| Compound | Case | Method | Remark | Energy of the oxygen vacancy filling reaction with half a molecule of F₂ (defect charge 0 unfilled and +1 filled, Fermi level at the conduction band minimum, negative if favoured) [eV] | Energy of the oxygen vacancy filling reaction with half a molecule of F₂ (defect charge +2 unfilled and +1 filled, Fermi level at the conduction band minimum, negative if favoured) [eV] |
|---|---|---|---|---|---|
| fluorine substituting for oxygen in amorphous InGaZnO₄ with a low density of 4.75 g/cm³ | at an O site originally bonded to Ga at 1.82 Å, In at 2.15 Å, In at 2.16 Å | DD-PBE0 | a learned potential made the glass; not checked against measurements; one site in one model | -3.71 | -5.54 |